{"compound": "amorphous Al2O3 surface with F at an areal density of 7.2 atoms/nm²", "system": "Hf atom (bonded to 4 Cl, and to F and O of the surface) of intact adsorbed HfCl4, coverage 0.90 per nm²", "method": "PBEsol ΔSCF on r2SCAN+rVV10 geometries", "remark": "not checked against measurements; one small patch, and a learned potential made the glass; the surface is metastable, as it has a lower form; at best metastable, as a reacted form is lower; less sure for a transition metal in a compound", "Hf 4f7/2 CLS relative to Hf coordinated to 4 Cl in an isolated HfCl4 molecule [eV]": -1.02}
{"compound": "the aqueous cleavage of the Si-O bond of Si(OH)F2-OSiH3 (a cluster model of SiO2) by HF", "system": "3 further explicit waters, etchant at 1 mol/L, associative path", "method": "ωB97M-V/C-PCM//B3LYP-D4", "remark": "this method missed its lab check; in ωB97M-V/SMD it lies below a neighboring minimum, so is no barrier from that side", "ΔG‡(TS2, H transfer) measured from the separated reactants at 25 °C [kJ/mol]": 33.8}
{"compound": "an O vacancy in amorphous InGaZnO4 of low density (5.24 g/cm³)", "system": "168-atom sample no. 6", "method": "hybrid DFT (HSE06)", "remark": "a learned potential made the glass; not checked against measurements; corrected for the glass's own relaxation", "effective long-range hopping barrier with the deepest site as energy zero, charge +2 [eV]": 1.87}
{"compound": "wurtzite GaN containing 8.33 at.% lanthanum relative to total cations", "system": "(0001) film at +1% biaxial strain, one quasi-random Ga44La4N48 cell, uniform polarization reversal through the layered hexagonal structure", "method": "r2SCAN+rVV10", "V‡ per cation site [Å³]": 24.03, "saddle-point c/a ratio": 1.572, "computed bandgap energy (at the transition state) [eV]": 2.0}